Calculated properties

Q: What does r2SCAN meta-GGA give for LuPtGe (space group #62) (remark: metallic, and in good metals electrons carry most of the heat)?
A: The Pugh's ratio B/G is 2.37, the longitudinal sound velocity is 4.08 km s⁻¹, the shear wave velocity is 2.12 km s⁻¹, the Debye velocity is 2.37 km s⁻¹, the θ_D is 267 K and the κ_ph,min is 0.66 W m-1 K-1.

Q: What does r2SCAN meta-GGA give for Pd2CuSn (space group Fm-3m) (remark: metallic, and in good metals electrons carry most of the heat)?
A: The Pugh's ratio B/G is 6.42, the longitudinal sound velocity is 4.24 km s⁻¹, the shear wave velocity is 1.52 km s⁻¹, the Debye velocity is 1.73 km s⁻¹, the θ_D is 207 K and the κ_ph,min is 0.66 W m-1 K-1.